Compound, Symmetry, Case, Theory, Remark, Result
hydrogen-terminated germanium (111) with one Ge-H bond per top-layer atom, -, "etch step Cl2(g) → Cl (on a further Ge) + Cl (on a further Ge), with the surface's Ge-Ge and Ge-Ge parted, and Ge-H formed (the first reaction of Cl2 near the Ge-Ge back bond of (*Ge)GeCl3; once the site has reacted with 2 HCl), 1.25 nm² supercell", r²SCAN+rVV10, so low a frequency is only rough, TS imaginary frequency (lower bound) 100 1/cm
F on O's site in amorphous Ga2O3, -, "at an O site originally bonded to Ga at 1.79 Å, Ga at 1.86 Å, Ga at 1.98 Å", DD-PBE0, a learned potential made the glass; not checked against measurements; one site in one model, "Fermi level, counted upwards from the conduction band minimum, at which the ion takes two electrons and parts into a neutral O vacancy and a distant ion (charge +1) -0.91 eV"
homogeneous gas-phase protolytic reaction between MoO2Br2 and CH3CH2OH producing MoO2(CH3CH2O)Br and HBr, -, -, transition-state theory with Eckart tunneling on r²SCAN-D4//ωB97X-D3(BJ), the same calculation in ωB97M-V missed its lab check on rates, log10 of the high-pressure-limit rate constant (cm³ molecule⁻¹ s⁻¹) at 100 °C -17.3; log10 of the high-pressure-limit rate constant (cm³ molecule⁻¹ s⁻¹) at 200 °C -16.9; log10 of the high-pressure-limit rate constant (cm³ molecule⁻¹ s⁻¹) at 300 °C -16.5; log10 of the high-pressure-limit rate constant (cm³ molecule⁻¹ s⁻¹) at 400 °C -16.3
clean amorphous Al2O3 surface, -, "ligand transfer O* + SF4 → O-SF3* + F*, which hands F to a top Al atom (originally bonded to 3 O), surface unit cell of 1.11 nm²", r²SCAN+rVV10, not checked against measurements; one patch of a glass that a learned potential made, reaction energy referenced to the separated reactants -2.30 eV
Hf0.5Zr0.5O2/SiO2/Si(001), -, O atom (bonded to 2 Si at 1.60 to 1.62 Å with an angle of 131°; 5.0 Å from the defect's centre; 2.5 Å into the amorphous SiO2 from the SiO2/Hf0.5Zr0.5O2 interface nearest the channel's lower face) at an O vacancy (charge +2; 0.9 Å into the amorphous Hf0.5Zr0.5O2 from the SiO2/Hf0.5Zr0.5O2 interface nearest the channel's lower face) in a stack, PBEsol ΔSCF on HSE06 geometries, atoms' shifts narrowly missed their lab check; one small model of the interface; includes a wider rearrangement of the stack; atoms move off their sites, O 1s core-level shift relative to the mean binding energy inside the defect-free amorphous SiO2 on the channel's upper face -0.10 eV; initial-state part of the O 1s CLS referenced to the defect-free amorphous SiO2 mean line on the channel's upper face -0.06 eV; screening part of the O 1s core-level binding-energy shift vs. the average line in defect-free a-SiO2 on the channel's upper face -0.04 eV
single Hf atom on free-standing monolayer 1H-WSe2 with a V_WSe6 vacancy complex (one W and its six Se neighbours missing), -, -, rev-vdW-DF2 on r²SCAN+rVV10 geometries, the same calculation in r2SCAN+rVV10 missed its lab check; includes a lasting relaxation of the sheet; the empty opening is metastable, "E_bind at the most favourable binding site, free-atom reference, positive when bound 8.69 eV; energy of the lowest-energy site referenced to the adatom on the pristine sheet -7.05 eV"
amorphous phase of In-Ga-Zn-O with 1:4:1 cation stoichiometry, -, "O atom (neighbours Ga at 1.83 Å (which has 4 O), Ga at 1.99 Å (5 O), Zn at 2.09 Å (4 O); 3.23 Å from the defect) at an O vacancy (charge 0; the missing O was bonded to 2 Ga and 1 Zn; nearest metals Zn at 1.3 Å, Ga at 1.5 Å, Ga at 2.9 Å, Ga at 3.2 Å and Ga at 3.3 Å), spectral broadening 1 eV, measured ZnO peak used as the energy calibration standard", r²SCAN with a full core hole, such values missed their lab check; a learned potential made the glass, oxygen K-edge XAS onset (0.25 Mb cross-section threshold) 531.77 eV; center of mass of the O K-edge XAS spectrum between 528 and 548 eV 538.50 eV; oxygen K-edge absorption peak energy (1st of 3 peaks) 534.0 eV; hν at the 2nd of 3 O K-edge absorption maxima 539.1 eV; O K-edge XAS peak energy E_peak (3rd of 3) 544.2 eV
Ga vacancy near the GaN(0001)/HfO2 interface, -, "6.1 Å into the GaN from interface 1 (Ga-face (0001) GaN against HfO2), site bonded to 4 N", HSE, one site in one model; not converged with the cell's size; this method missed its lab check, effective U for charge state -2 -0.02 eV
protonolysis channel of the gas-phase RhCl(PF3)2 + (CH3)3CNH2 reaction leading to Rh((CH3)3CNH)(PF3)2 + HCl, -, -, PBE0-D3(BJ)//ωB97X-D3(BJ), the same calculation in ωB97M-V missed its lab check on transition metals' reaction enthalpies, reaction enthalpy ΔH_r (298 K) 66.0 kJ/mol
Zr at the Mo(110)/bcc Ta(110) coincidence interface, -, "1 solute per 0.63 nm², 9:8 surface unit cell match, twist angle 19.5°, Ta strain 1.1% and 1.1%", r²SCAN, "not checked against measurements; an idealized interface, with no sites tried inside the Ta; an atom of the conductor has entered the other material", "E_seg at the most favorable segregation site, relative to a substitutional site in bulk Mo (negative if bound) 0.13 eV"
reaction 7/3 Ti(C6H6)2(g) + 7 SiH2Cl2(g) → TiSi2(s) + 4/3 TiCl3(g) + 7/3 C6H6(g) + 5 SiCl2(g) + 7 C2H2(g) + 7 H2(g), -, -, optB88-vdW//rev-vdW-DF2, "this method missed its lab check, putting depositions too far uphill", "ZPE-uncorrected reaction energy (electronic energies only) 21.13 eV; free energy of reaction, ΔG_r, at 200 °C and a partial pressure of 1 bar for each gas 10.29 eV; free energy of reaction, ΔG_r, at 300 °C and a partial pressure of 1 bar for each gas 8.27 eV; free energy of reaction, ΔG_r, at 400 °C and a partial pressure of 1 bar for each gas 6.23 eV"
α-quartz SiO2, -, "interstitial F (F_i), net magnetization 1 μB (q = 0), 0 μB (q = -1)", HSE, such energies were too low in their lab check, "vertical optical emission energy, conduction band to defect, charge 0 before capture 3.74 eV; vertical photoionization energy for electron emission from charge state -1 7.05 eV; vertical luminescence energy for valence-band hole capture, initial defect charge -1 0.77 eV; Franck-Condon photoionization energy for hole release from charge 0 4.08 eV"
amorphous In-Ga-Zn oxide (In:Ga:Zn = 3:1:1), -, "98 O atoms, defect-free, quenched sample 8", HSE06 on r²SCAN geometries, such values missed their lab check; a learned potential made the glass, mean absolute ¹⁷O quadrupolar coupling constant C_Q over all sites 3.74 MHz; mean absolute value of C_Q (e²qQ/h) for ¹⁷O at the 42 sites bound to 3 metal centres 4.97 MHz; mean absolute value of C_Q (e²qQ/h) for ¹⁷O at the 53 sites bound to 4 metal centres 2.79 MHz
"H2PO4⁻-mediated Si–O cleavage of Si(OH)3-OGe(OH)3, a cluster model of oxidized SiGe, in aqueous solution", -, "3 additional explicit H₂O, etchant at 1 mol L⁻¹, associative reaction path", LC-ωPBE-D3(BJ)/SMD//B3LYP-D4, this method missed its lab check, maximum Gibbs energy rise from the reactants or any minimum to a later transition state at 25 °C 60.1 kJ/mol; log10 of the reaction rate per bond in 1/s from the Eyring equation at 25 °C with 1 M etchant 2.3
MgO, Fm-3m, "F on O's site next to interstitial H, charge +1, spin 1/2, about C3v symmetry, nucleus: Mg with 6 O at 2.08 to 2.12 Å, 3.59 Å from the atom with the most spin, mean of 6 alike", r²SCAN on HSE06 geometries, this charge is never the stable one, ²⁵Mg nuclear quadrupole coupling constant 0.64 MHz; spin density integrated over the atom's Voronoi cell 0.003 electrons
N DB with three Ga back bonds near the Al2SiO5/(0001) GaN interface, -, "1.0 Å into the GaN from interface 2, the N face, (000-1), of GaN against Al2SiO5, total charge +1, reaction: N-H + H on an anion → bare N + H2", HISS, one path at one site in one model; not checked against measurements, "energy of the reaction's starting state measured from an isolated uncharged dangling bond, H2 in vacuum and a hole at the GaN valence-band top -5.17 eV"